Ca3MgO4 [P4/mmm, #123] | r2SCAN meta-GGA | stiffness matrix element C11 235 GPa | stiffness matrix element C12 65.4 GPa | stiffness matrix element C13 64.1 GPa | stiffness matrix element C33 243 GPa | stiffness matrix element C44 86.4 GPa | stiffness matrix element C66 87.6 GPa
NbFeB2 [Pnma, #62] | r2SCAN meta-GGA | stiffness matrix element C11 458 GPa | stiffness matrix element C12 140 GPa | stiffness matrix element C13 116 GPa | stiffness matrix element C22 524 GPa | stiffness matrix element C23 155 GPa | stiffness matrix element C33 510 GPa
Mg4In3 [Immm, #71] | r2SCAN meta-GGA | stiffness matrix element C44 15.1 GPa | stiffness matrix element C55 23.5 GPa | stiffness matrix element C66 15.5 GPa
Ni3Ga7 [Im-3m] | r2SCAN meta-GGA | stiffness matrix element C11 231 GPa | stiffness matrix element C12 61.2 GPa | stiffness matrix element C44 52.1 GPa